Formula & Symmetry & System & Functional & Remark & Result \\
\hline
TaPt₃ & No. 221 & +2% (110) biaxial strain & WC & - & DOS near E_F (about ±0.2 eV) 1.236 states/eV per atom; average electron speed at the Fermi level 2.525 10⁵ m/s; elastic strain energy 14.77 meV/atom; half-trace of the in-plane stress tensor (compression negative) 7.749 GPa \\
H₆VO₃F₃ & No. 160 & - & DFT (PBEsol) & - & maximum local spin moment 1.843 μB \\
IrRh₆In & No. 123 & - & PET-OMAD-S (machine-learned potential) & - & G_Hill 131.2 GPa; Young's modulus (Voigt–Reuss–Hill average) 336.0 GPa; elastic constant C11 412.1 GPa; elastic constant C12 183.6 GPa; elastic constant C13 184.0 GPa; elastic constant C33 372.9 GPa \\
ordered In₀.₂Sc₀.₈N & No. 87 & - & DFT (r2SCAN) & - & average volume per atom 12 Å3/atom \\
InAlS₃ & No. 194 & - & PET-MAD-S 1.6 (machine-learned potential) & - & elastic constant C44 43.11 GPa; Poisson's ratio ν_H in the Hill approximation 0.332; polycrystalline P-wave velocity 5.801 km s⁻¹; S-wave velocity of the polycrystalline material 2.908 km s⁻¹; Debye temperature Θ_D from the average sound velocity 353.9 K \\
Mn₃ZnC₂ & No. 194 & FM spin arrangement & DFT (r2SCAN) & - & DOS near E_F (about ±0.4 eV) 0.420 states/eV per atom; spin polarization near E_F -28.80 %; maximum local spin moment 2.712 μB \\
ordered Ti₂Mo₀.₅W₀.₅SeTe₅ & No. 8 & - & r²SCAN+rVV10 & - & average volume per atom 26 Å3/atom \\
BaAg₂Ge₃ & No. 191 & - & DFT (PBEsol) & - & lowest zone-center optical phonon frequency (negative if imaginary) -34.69 1/cm \\
Lu₂Co₃NiSi₄ & No. 72 & Ibam-type order, 50% pairs of dissimilar atoms & hybrid DFT (HSE06) & doubtful: it includes the strain energy of another functional's geometry & formation energy -0.7 eV per atom \\
YZn₂Ga₂ & No. 129 & - & DFT (r2SCAN) & doubtful: it includes the strain energy of another functional's geometry & formation energy -0.5 eV per atom \\
Cu₄Ag₃Sn₃ & No. 156 & -1.5% (0001) biaxial strain & MS-PBEl & - & DOS near E_F (about ±0.2 eV) 0.361 states/eV per atom \\
Mn₂VO₅ & No. 15 & - & PBE+U & - & average volume per atom 11 Å3/atom \\
LaCo₄Si & No. 65 & - & DFT (r2SCAN) & doubtful: it includes the strain energy of another functional's geometry & formation energy -0.1 eV per atom \\
Co2OS & Pmmn & on the lattice of Mg2OS & DFT (PBEsol) & - & mean NN distance 1.986 Å; average distance from the Co site to the atoms in its nearest-neighbour shell 2.111 Å \\
Li₂CuPS₄ & No. 7 & - & hybrid DFT (HSE06) & - & calculated direct band gap 3.312 eV \\
Cu₂HgSnS₂Se₂ & No. 1 & - & DFT (PBEsol) & - & formation energy -0.3 eV per atom \\